DFT results

* trinickel phosphide (#82), +2.4% uniaxial strain along [001], other dimensions held: LDA DOS within ~0.4 eV of EF 0.675 states/eV per atom